Simulation summary

Q: What does AM05 give for thortveitite-type scandium pyrogermanate?
A: The computed Eg^dir is 4.511 eV.

Q: What does LDA give for Al₂ScInSb₄ [I4̄, tetragonal] (remark: doubtful: it includes the strain energy of another functional's geometry)?
A: The ΔHf is -0.19 eV/atom.

Q: What does r²SCAN give for CsK2OCl [P4/mbm] (remark: without LO-TO splitting)?
A: The highest-frequency Γ mode without LO–TO splitting is 274 cm^-1.

Q: What does TASK give for strontium plumbate [I4/mcm, tetragonal]?
A: The direction-averaged hole mass mh (harmonic mean) is 0.578 m_0.